DFT results

H3PO4 attack on a Sn(OH)3-OSn(OH)3 cluster representing SnO2 with Sn–O bond rupture in aqueous medium, no further explicit waters, etchant at 1 mol/L, a path on which the metal first binds the new group
functional: r²SCAN-D4/SMD//B3LYP-D4
remark: this method missed its lab check; in ωB97M-V/SMD it lies below a neighboring minimum, so is no barrier from that side; includes the metal's uptake of water; the metal may hold too few waters; forms with a further bridge, which can be much lower, were left out
Gibbs energy of the fourth transition state relative to the separated reactants (Sn-O breaks, 25 °C): -16.8 kJ/mol

reaction in which the F⁻ anion splits the Si–O bond of SiF3–OAl(OH)2(H2O) (a cluster model of aluminum silicate) in water, 3 further explicit waters, etchant at 1 mol/L, associative path
functional: r²SCAN-D4/SMD//B3LYP-D4
remark: this method missed its lab check; in ωB97M-V/SMD it lies below a neighboring minimum, so is no barrier from that side; includes the metal's uptake of water; the metal may hold too few waters; forms with a further bridge, which can be much lower, were left out
Gibbs energy of the fourth transition state relative to the separated reactants (H transfer, 25 °C): -37.4 kJ/mol